Computed values

| Crystal | System | Theory | Remark | Result |
|---|---|---|---|---|
| gaseous MoCpMe | name: (cyclopentadienyl)(methyl)molybdenum | binary-encounter-Bethe (BEB) theory on G0W0 levels//ωB97X-D3(BJ) | not checked against measurements | maximum total electron ionization cross section σ_max 23.2 Å²; peak position of the electron-impact ionization cross section 66 eV |
| TiO₂(001) (anatase, hydroxylated, terminal OH at 4.7 nm⁻²) | C atom (bonded to 2 O and C) of intact adsorbed EtCOOH, surface concentration Γ = 0.78 nm⁻² | HSE06 ΔSCF on r2SCAN+rVV10 geometries | not checked against measurements; the real surface's full reconstruction is left out; less sure, as electrons probably drifted into a level that the hole pulls down | C 1s CLS vs. C bonded to 2 O and C in gas-phase propionic acid -0.18 eV |